First-principles data

Ti4GaN2S (P-6m2, hexagonal) was studied in MACE-MPA-0 (machine-learned potential), where its shear modulus (VRH average) equals 108.8 GPa, its VRH Young's modulus equals 268.6 GPa, its C11 equals 303.3 GPa, its C12 equals 85.23 GPa, its C13 equals 110.9 GPa and its C33 equals 301.0 GPa. TaNbC (P31m, trigonal) was studied in SevenNet-0 (machine-learned potential), where its shear modulus (VRH average) equals 60.44 GPa, its VRH Young's modulus equals 169.0 GPa, its C11 equals 352.0 GPa, its C12 equals 236.4 GPa, its C13 equals 236.2 GPa and its C33 equals 353.4 GPa. Within DFT-PBEsol, CsPd2H (Fd-3m, cubic) is found to have a shear modulus (VRH average) of 20.32 GPa, a VRH Young's modulus of 55.42 GPa, a C11 of 88.38 GPa, a C12 of 57.48 GPa and a C44 of 24.42 GPa. Within MACE-MPA-0 (machine-learned potential), ordered LaAl0.5Ga0.5O3 (R-3, rhombohedral) (remark: doubtful: the cell is unstable against strain in DFT) is found to have a shear modulus (VRH average) of 91.70 GPa, a VRH Young's modulus of 235.2 GPa, a VRH Poisson's ratio of 0.282, an isotropic aggregate VP of 6.715 km s⁻¹, a vt (polycrystal) of 3.697 km s⁻¹ and an elastic Debye temperature θD of 541.2 K.